DFT results

At the r2SCAN on r2SCAN+rVV10 geometries level, a surface W atom (bonded to H and 10 W, and to Mo of the adsorbate; level with the adsorbate-free surface's top heavy atom) beside reacted Mo(NMe2)4 (split into C8H22MoN4 (on W) and 2 × H (on W)) on pristine W(110) (surface coverage 0.88 nm⁻²) (remark: other products may be lower) shows a W Bader charge (ground state) of 0.16 e and an atoms-in-molecules (AIM) charge on W with the core vacancy present and its charge counted of -0.48 e. At the scalar-relativistic MP2 level, the Kr + Bi system (two neutral atoms in free space) (ΔE = E_pair − ΣE_atom, lowest electronic state identified) (remark: not checked against measurements; lacks spin-orbit coupling, which matters here) shows an E_int at R = 3 Å of 0.564 eV, an E_int at R = 3.25 Å of 0.252 eV, an E_int at R = 3.5 Å of 0.101 eV and an E_int at R = 3.75 Å of 0.030 eV. At the PBE0-D3(BJ)//ωB97X-D3(BJ) level, the TiCl2 + Br⁺ + 2e⁻ channel in the electron ionization of gas-phase TiCl2Br (remark: not checked against measurements) shows a thermochemical threshold at 0 K of 15.56 eV. According to rev-vdW-DF2, single Bi atom on suspended single-layer 1H-TaS2 with one V_S in the top face (TS for passing through the sheet) has a sheet deformation energy of 5.90 eV. At the r2SCAN meta-GGA level, an O atom (bonded to 2 Ga and 2 Zn; to 1 Ga and 3 Zn without the defect; 2.21 Å from the defect) at an O vacancy (charge +2; the missing O was bonded to 1 In, 1 Ga and 1 Zn; nearest metals In at 1.8 Å, Zn at 2.1 Å, Ga at 2.5 Å, Zn at 2.8 Å and Zn at 3.1 Å) in amorphous InGaZnO4 of low density (5.24 g/cm³) (remark: not checked against measurements; a learned potential made the glass; includes a lasting rearrangement of the glass; without the cell's charged background, about 0.2 eV higher per unit of positive charge; with the core hole its sign may differ) shows an O 1s XPS binding energy shift (initial-state approximation) referenced to the mean of all O sites in the defect-free film of 0.76 eV and an O 1s binding energy shift in the initial-state approximation, relative to the same atom without the defect of 0.84 eV. According to HSE06 ΔSCF on r2SCAN geometries, Si on C's site next to interstitial O in 4H-SiC (P63mc) (4H polytype, charge +2, on the C site with 4 Si at 1.88 to 1.90 Å, atom: O with 3 Si at 1.71 to 1.73 Å, part of the defect) (remark: such values missed their lab check) has an O 1s core-level binding energy shift relative to substitutional O on the C site in charge state +2 of -0.80 eV. According to r2SCAN meta-GGA, the (N(O)–N(O)) defect complex in bixbyite In2O3 (Ia-3, No. 206) (minimum-energy configuration at every charge state) (remark: not checked against measurements) has a relaxation volume in charge state +2 with the Fermi level at the valence band maximum of 7.7 Å^3 and a relaxation volume in charge state +2 with the Fermi level at the conduction band minimum of 18.5 Å^3. At the binary-encounter-Bethe (BEB) theory on Hartree-Fock orbitals with an ωB97M-V threshold level, gaseous FeF2(CO)2 (name: dicarbonyldifluoroiron) (remark: not checked against measurements; Hartree-Fock's electronic state may differ from DFT's) shows a total electron-impact ionization cross section at the peak of 9.52 Å² and an electron energy E_max at peak ionization cross section of 116 eV. According to RPBE + a wind-force scattering model, the jump of one solute Ru atom into a neighboring Rh vacancy in Rh (Fm-3m) (2.69 Å jump with fractional vector 0, 0.5, 0.5) (remark: the same calculation in r2SCAN missed its lab check; not relaxed in its magnetic state; its sign is often wrong in transition metals) has an electron-wind coefficient K = Z*_wind ρ for current along the jump (negative for a push along the electron flow) of 49 micro-ohm cm. According to PBEsol on r2SCAN geometries, the point defect Mn(i) in tungsten nitride WN (Pm-3m, No. 221) (remark: not checked against measurements) has a heat of solution of Mn from bulk manganese of -0.07 eV. According to LDA on r2SCAN+rVV10 geometries, a short-circuited IrAl/KNbO3/IrAl (001) heterostructure with Ir-terminated IrAl and with KNbO3 in the tetragonal P4mm phase (abrupt interfaces, CsCl-type IrAl strained to match a single-domain, NbO2-terminated film of 17 cation planes) (remark: the same calculation in r2SCAN+rVV10 missed its lab check; the electrode is strained by up to 6.1%; sensitive to the k-mesh; carriers spilled into the film in r2SCAN+rVV10, so barriers and fields reflect a pinned band edge, not the interface; includes any change in the interface's bonding) has a switching-induced shift of the electron injection barrier (P away from minus toward the electrode) of 0.56 eV. According to PBE0-D3(BJ)/SMD//B3LYP-D4 with 12 explicit outer waters, the aqueous equilibrium [Al(C2O4)2(H2O)2]⁻ + C2O4²⁻ ⇌ [Al(C2O4)3]³⁻ + 2 H2O (ligand, in any protonation state: oxalate) (remark: the same calculation in ωB97M-V/SMD missed its lab check; the method's mean absolute error on like measurements is 2.2 log units) has a log10 of the complex formation constant at 25 °C of 3.3. At the r2SCAN meta-GGA level, the scandium ruthenium germanide Sc4Ru7Ge6 (Im-3m, No. 229) (crystal structure from r2SCAN) shows a ρ₀λ product (constant mean free path approximation) of 24.4 ×10⁻¹⁶ Ω m². According to ωB97M-V//ωB97X-D3(BJ), gas-phase negative ion formation via e⁻ + TiF(OH) → Ti(OH)⁻ + F (remark: not checked against measurements) has a thermochemical threshold at 0 K of 5.77 eV. At the a collision-limit estimate on ωB97M-V//PBE0-D3(BJ) level, the gas-phase reaction ZnMe(nBu) → ZnMe + nBu (remark: not checked against measurements) shows an upper-bound log10 k(p→∞) at 200 °C, with k in s⁻¹ of -13.1, an upper-bound log10 k(p→∞) at 300 °C, with k in s⁻¹ of -7.6 and an upper-bound log10 k(p→∞) at 400 °C, with k in s⁻¹ of -3.7. At the HSE06 on r2SCAN+rVV10 geometries level, a heterobilayer with SnS2 on top of polar CuInP2Se6 ((√3×√3)R30° on (1×1), polar layer strained to fit, with SnS2 on its Cu-free face and its dipole pointing away from that face) (remark: not checked against measurements) shows an E_VBM(SnS2) − E_VBM(polar layer) of -1.070 eV, an E_VBM(SnS2) − E_vac(below the polar layer) of -6.998 eV, a conduction band offset ΔE_c (SnS2 minus polar layer) of -0.587 eV and a conduction band minimum of SnS2 relative to the vacuum level below the polar layer of -4.494 eV.